DFT results

According to r²SCAN+rVV10, the reaction [C4H7O2]* + HfCl4 → Cl* + [C4H7O2]HfCl3 at a full inhibitor layer of butanoic acid (bound by nPrCOOH + NH2* → C4H7O2* + NH3; 4.3 per nm²) on amorphous Si3N4 with 4.3 NH2 and 4.3 NH per nm² (1.16 nm² cell) (remark: not checked against measurements; its edge-sharing tetrahedra may be unusually reactive; one patch of a glass that a learned potential made; the slab has a lower form) has a ΔE, separated reactants → adsorbed products of 0.42 eV.
At the optB88-vdW//rev-vdW-DF2 level, the surface step RhH* + H* → Rh* + H$_{2}$* on RhAl(110) terminated by both Al and Rh (remark: this method puts whole depositions too far uphill) shows a Δ$_{r}$E for separately adsorbed species of 0.47 eV.
According to ωB97M-V/SMD//B3LYP-D4, the reaction of the TiO$_{2}$ model cluster Ti(OH)$_{3}$-OTi(OH)$_{3}$ with two molecules of HF in water that breaks the Ti–O bond (3 extra explicit H2O, [preassociated etchant] = 1 M, via initial coordination of the entering group to the metal) (remark: this method missed its lab check; includes the metal's uptake of water; the metal may hold too few waters; forms with a further bridge, which can be much lower, were left out) has a ΔG$_{RC}$ relative to isolated reactants (T = 25 °C) of 0.5 kJ mol⁻¹, a ΔG$_{TS1}$ relative to the sum of the isolated reactants (Ti–F bond making, T = 25 °C) of 20.9 kJ mol⁻¹, a Gibbs free energy of the first intermediate (bond intact, new non-water ligand on the metal) relative to the separated reactants at 25 °C of 13.2 kJ mol⁻¹, a Gibbs energy ΔG at 25 °C of transition state 2 (2 hydrogen transfers) referenced to infinitely separated reactants of 15.3 kJ mol⁻¹, a ΔG(IM2) relative to isolated reactants (bond unbroken, new metal-bound group other than H₂O, T = 25 °C) of -26.7 kJ mol⁻¹ and a G(TS3) − G(separated reactants) at 25 °C for forming the Ti–F bond with 2 H transfers of -2.1 kJ mol⁻¹.
At the r²SCAN ΔSCF on r²SCAN+rVV10 geometries level, an N atom (bonded to 2 C and Hf; one of 2 alike) of intact adsorbed HfCp(NMe2)3 on Ru(0001) surface with a 1/4 ML p(2×2) oxygen adlayer in hcp hollow sites (adsorbate coverage of 0.99 per nm²) (remark: its lab check passed, but had no case like this; the hole is probably overscreened in this small cell) shows a N 1s BE (vs. E$_{F}$, one-point calibration to experiment) of 397.70 eV.
According to rev-vdW-DF2, an ordered monolayer of the amine C10H6F17N (R-NH2 → RNH2*, R = 1H,1H,2H,2H-perfluorodecyl) on bare (001) surface of the monoclinic polymorph of WO$_{3}$ (coverage 1.84 molecules nm⁻², 1 per surface cell) (remark: this kind of calculation missed its lab check; such changes were mostly too negative) has a vacuum level shift ΔE$_{vac}$ on coating, excluding band bending of -0.51 eV.
According to LAK on r²SCAN geometries, an In atom (bonded to 5 O; 3.90 Å from the defect) at an O vacancy holding two H (charge +2; as one H on metal and a hydroxyl; the missing O was bonded to 4 In; nearest metals In at 2.1 Å, In at 2.2 Å, In at 2.7 Å, In at 3.1 Å and In at 3.5 Å) in non-crystalline In-Zn oxide of metal composition In:Zn = 2:1 (remark: such values missed their lab check, which had only other elements; a learned potential made the glass) has a nuclear quadrupole interaction constant C_Q(¹¹⁵In) of -125 MHz.
At the PBE0-D3(BJ)//ωB97X-D3(BJ) level, the reaction NbF$_{2}$Cl$_{2}$(g) + e⁻ → NbF$_{2}$Cl⁻(g) + Cl(g) (remark: not checked against measurements; a ground state's spin is unsure) shows a thermodynamic energy threshold E$_{thr}$ at 0 K of 2.77 eV.
According to transition-state theory on ωB97M-V//r²SCAN+rVV10, the reaction SiMe2(NMe2)2 → SiMe2(NMe2)* + NMe2* (SiMe2(NMe2)2 = bis(dimethylamino)dimethylsilane) on a-HfO$_{2}$ (6.7 OH/nm²) (1.19 nm² supercell, gas pressure 10 Pa) (remark: r2SCAN+rVV10 missed its lab check on sticking probabilities; one patch of a glass that a learned potential made; with estimated vibrations) has a log10(k/s⁻¹) from the adsorbed state at 250 °C of -3.3.
According to B3LYP-D4/C-PCM, the first transition state in the aqueous cleavage of the Si-Si bond of Si(SiH3)F2-SiH3 (a cluster model of silicon) by water (3 further explicit waters, in pure water, associative path; at this point: Si-O forms and 2 H transfers) has a Si–Si(leaving group) distance of 2.357 angstrom, a magnitude of the imaginary frequency ν‡ of 524 1/cm, a forming Si–O bond distance of 1.834 angstrom and a bond angle between the attacking and departing groups of 92 degrees.
At the DFT (r2SCAN) level, the N$_\text{Te}$–H$_\text{i}$ pair in zinc telluride (ZnTe) (charge 0, C3v symmetry, local vibrational mode: the 3rd highest of 5, 2-fold degenerate) shows a H→D isotope shift of the defect's harmonic vibrational frequency of -24.4 1/cm, a harmonic isotopic frequency ratio ω_H/ω$_{D}$ (D substituted for the H atom of the defect) of 1.053 and a ν$_{harm}$(¹⁵N) − ν$_{harm}$(¹⁴N) for isotopic substitution of the defect N of -13.8 1/cm.
At the DFT (r2SCAN) level, In substituted at the Ta position in non-crystalline Ta$_{4}$N$_{5}$ (averaged over sites) (remark: not checked against measurements; a learned potential made the glass) shows a ΔE$_{sub}$, reference: bulk In, bulk Ta of 3.06 eV.
At the transition-state theory on rev-vdW-DF2//r²SCAN+rVV10 level, bis(ethylcyclopentadienyl)ruthenium adsorbed on a full inhibitor layer of butylamine (bound by BuNH2 → C4H10N* + ½ H2; 5.6 per nm²), less one molecule per cell, on bare TiN(100) (1.78 nm² cell, gas at 10 Pa) (remark: not checked against measurements; with estimated vibrations) shows a log10(equilibrium coverage) of the molecularly adsorbed species at 250 °C, as a fraction of sites and with reactions neglected of -7.7.
According to transition-state theory on ωB97M-V//r²SCAN+rVV10, (dimethylamino)dimethyl(3,3,3-trifluoropropyl)silane adsorbed on a-SiO$_{2}$ (4.1 OH/nm²) (1.45 nm² supercell, gas pressure 10 Pa) (remark: not checked against measurements; one patch of a glass that a learned potential made; the slab has a lower form) has a log10(equilibrium coverage) of the molecularly adsorbed species at 250 °C, as a fraction of sites and with reactions neglected of -5.3.
At the r²SCAN with semicore states level, a Ga atom (bonded to 4 O at 1.80 to 1.94 Å) in a-InGaZnO$_{4}$ (cooling rate 3 K/ps) (melt-quench model no. 2, without defects) (remark: such values missed their lab check; a learned potential made the glass) shows a gallium-71 quadrupolar coupling C_Q of 20.5 MHz.
At the DFT (r2SCAN) level, polar orthorhombic (Pca21) ZrO$_{2}$ with Mg on 9.38% of the cation sites and compensating vacancies on 4.69% of the O sites (cell and ions relaxed to zero stress, single Zr$_{29}$Mg$_{3}$O$_{61}$ SQS cell) (remark: not checked against measurements; a more distorted form of the stress-free polar phase is lower) shows an ε$_{∞}$ (mean) of 4.80.
At the HSE06//r²SCAN+rVV10 level, the removal of one surface atom as AlF3(g) on initially bare AlN(10-10), after adsorbing 4.3 F per nm² (0.93 nm² cell) (remark: not checked against measurements; a rebuilt layer, which a real surface needn't reach; an upper bound) shows a lowest-energy removal cost among the sites examined, any ligands taken off the surface of 6.79 eV.